First-principles data

DFT-LDA predicts that LiCl (P63mc) (+4.5% shear strain between [0001] and [11-20]) has a frequency of the lowest Γ-point optical mode (negative values denote imaginary frequencies) of 77.58 1/cm.
MACE-MPA-0 (machine-learned potential) predicts that Hf2SnSiO8 (Cmm2) (+1.5% biaxial strain in the (010) plane) has a cell volume per atom of 12 Å3/atom.
DFT (PBEsol) gives theta-Ga2Cu a lattice parameter a of 4.106 Å, a unit cell dimension c of 2.859 Å, a density of 6.993 g/cm3 and a mean NN distance of 2.502 Å. Experiment gives it a = 2.83, c = 5.84 Å (tetragonal, cell with 3 atoms).
PBE+D3 predicts that trigonal In4Te2SeS (P3m1) (remark: doubtful: it includes the strain energy of another functional's geometry) has a formation energy from the elements of -0.4 eV atom⁻¹.
DFT (PBEsol) gives a 2D sheet of Bi2As2SeS3Te2 (on the lattice of Bi2Sb2SeS3Te2) (remark: doubtful) a CBM depth below vacuum of 5.0 eV.
DFT (PBE) predicts that PdNiGe2 (P21/m) (remark: doubtful: it includes the strain energy of another functional's geometry) has a formation energy from the elements of -0.4 eV atom⁻¹.
PBE+D3(BJ) gives monoclinic ordered Hf0.5Zr0.5Cl4 (P2) (+1.5% biaxial strain in the (001) plane) a lattice parameter a of 6.286 Å, a lattice parameter b of 7.505 Å, a unit cell dimension c of 6.304 Å, a density of 3.271 g/cm3, a mean NN distance of 2.389 Å and a shortest Cl nearest-neighbour distance of 2.311 Å.
MACE-MPA-0+D3(BJ) (machine-learned potential) gives tetragonal yttrium orthotantalate (I-4m2) (remark: doubtful: the cell is unstable against strain in DFT) a bulk modulus of 162 GPa.
DFT (PBEsol) gives trigonal TiSiC2 (P3m1) (-0.75% biaxial strain in the (0001) plane) a calculated lowest direct band-gap energy E_dir of 1.026 eV.
DFT (PBEsol) gives monoclinic ordered Ga0.125Al0.875N (Cm) (at 7.5 GPa) a cell volume per atom of 10 Å3/atom.
optB88-vdW predicts that hexagonal WReS2Se2 (P-6m2) has a cell volume per atom of 20 Å3/atom.
SCAN predicts that cubic hafnium orthosilicate (F-43m) has a calculated Eg of 5.3 eV. Experimentally, HfSiO4 (amorphous) has a band gap of 6.0 eV.